Ti$_{2}$AlC on top of InGaP$_{2}$ (110)
functional: r2SCAN with HSE06 band edges
remark: this method failed a lab check: a barrier's change between two contacts on one III–V crystal; this method failed a lab check: a barrier's change between two nitrides or other such compounds on Si or Ge
electron barrier height: 0.703 eV
hole barrier height: 1.03 eV

LaH$_{2}$ (111) [Fm$\bar{3}$m]/AlGaN$_{2}$ (010) [Pmc2$_{1}$] [wurtzite (10-10)]
functional: r2SCAN+rVV10 with HSE06 band edges
remark: this method failed a lab check: a barrier's change between two metals on one substrate
electron barrier height: 1.73 eV
hole barrier height: 2.66 eV

Ir (100) [Fm$\bar{3}$m]/CaS (100) [Fm$\bar{3}$m]
functional: r2SCAN+rVV10 with HSE06 band edges
remark: this method failed a lab check: a barrier's change between two metals on one substrate
electron barrier height: 0.933 eV
hole barrier height: 2.46 eV

SnO monolayer/VSe$_{2}$
functional: r2SCAN+rVV10 with HSE06 band edges
remark: this method failed a lab check: a barrier's change between two contacts, against spectra
electron barrier height: 2.72 eV
hole barrier height: 1.27 eV

Fm-3m Ag(100) on I4/mmm CaO2(001)
functional: r2SCAN+rVV10 with HSE06 band edges
remark: this method failed a lab check: a barrier's change between two metals on one substrate
electron barrier height: 2.76 eV
hole barrier height: 2.35 eV

Pd (110) [Fm$\bar{3}$m]/La$_{2}$Zr$_{2}$O$_{7}$ (110) [Fd$\bar{3}$m]
functional: r2SCAN+rVV10 with HSE06 band edges
remark: this method failed a lab check: a barrier's change between two metals on one substrate
electron barrier height: 2.50 eV
hole barrier height: 3.04 eV

Ta$_{2}$C (0001) [P$\bar{3}$m1]/CuGaSe$_{2}$ (101) [I$\bar{4}$2d]
functional: r2SCAN+rVV10 with HSE06 band edges
remark: this method failed a lab check: a barrier's change between two metals on one substrate
electron barrier height: 0.843 eV
hole barrier height: 0.521 eV

Pnma Ni2Si(001) on I4/mmm Ca4Bi2O(001), fit 2
functional: r2SCAN+rVV10 with HSE06 band edges
remark: this method failed a lab check: a barrier's change between two metals on one substrate
electron barrier height: 1.07 eV
hole barrier height: -0.150 eV